First-principles data

Q: What does r2SCAN+rVV10 give for Na$_7$Sb$_6$S$_{13}$ in R$\bar{3}$, rhombohedral?
A: The E$_{form}$ is -0.8 eV per atom.

Q: What does r2SCAN+U give for VTiF$_6$ in Fm$\bar{3}$m, cubic?
A: The E$_{form}$ is -3.4 eV per atom.

Q: What does DFT (r2SCAN) give for W$_2$Be$_3$Sr$_3$O$_{12}$ in Ia$\bar{3}$d, cubic?
A: The E$_{form}$ is -2.8 eV per atom.

Q: What does r2SCAN+rVV10 give for CuLi$_5$As$_2$ in Pmmn, orthorhombic?
A: The E$_{form}$ is -0.7 eV per atom.

Task: estimate the DFT-PBE result for BaLu2S2I4 in C2/m.
Answer: E$_{form}$ -1.7 eV per atom

Task: estimate the r2SCAN+rVV10 result for GdSb$_2$O$_4$Br in P2$_1$/c, monoclinic.
Answer: E$_{form}$ -2.2 eV per atom

Q: What does DFT (r2SCAN) give for Tm3AlS6 in R-3?
A: The E$_{form}$ is -2.0 eV per atom.

Task: estimate the DFT (r2SCAN) result for Pu2C3-type Gd$_2$C$_3$.
Answer: E$_{form}$ -0.3 eV per atom